Simulation summary

Crystal & Space group & System & Functional & Result \\
\hline
monoclinic Hf3 Se4 Te2 & C2/m & biaxial ε$_{∥}$ = -4.5%, (100) plane & MGGAC & D(E) averaged from about 0.2 eV below to about 0.2 eV above E$_{F}$ 0.102 states/eV per atom \\
tetragonal Rh$_{2}$MgIn intermetallic & P4/mmm & - & r2SCAN & D(E) averaged from about 0.2 eV below to about 0.2 eV above E$_{F}$ 0.313 states/eV per atom; mean Fermi velocity ⟨v$_{F}$⟩ 6.752 10⁵ m/s \\
tetragonal MgYScAu$_{2}$ intermetallic & I$\bar{4}$m2 & - & AM05 & D(E) averaged from about 0.2 eV below to about 0.2 eV above E$_{F}$ 0.938 states/eV per atom \\
orthorhombic AgSc$_{2}$In intermetallic & Pmmm & - & r2SCAN & D(E) averaged from about 0.2 eV below to about 0.2 eV above E$_{F}$ 0.687 states/eV per atom; mean Fermi velocity ⟨v$_{F}$⟩ 3.309 10⁵ m/s; Drude ħω_p (rms average over x, y and z) 3.837 eV; directionally averaged resistivity–mean free path product 14.69 10⁻¹⁶ Ω m² \\
trigonal As2 C2 Nb3 Ta1 & P3m1 & - & r2SCAN & D(E) averaged from about 0.2 eV below to about 0.2 eV above E$_{F}$ 0.323 states/eV per atom \\
tetragonal barium cobalt gold nitride (Ba$_{2}$CoAuN) & P4/mmm & - & optB88-vdW & D(E) averaged from about 0.2 eV below to about 0.2 eV above E$_{F}$ 0.483 states/eV per atom \\
tetragonal B2 C1 Gd1 Ni2 & I4/mmm & - & PBEsol+U & D(E) averaged from about 0.2 eV below to about 0.2 eV above E$_{F}$ 0.431 states/eV per atom; near-E$_{F}$ spin polarization 3.90 %; maximum site-projected spin moment 6.885 Bohr magnetons \\
β-ZrSi & - & - & MS2 & D(E) averaged from about 0.2 eV below to about 0.2 eV above E$_{F}$ 0.273 states/eV per atom; mean Fermi velocity ⟨v$_{F}$⟩ 4.985 10⁵ m/s \\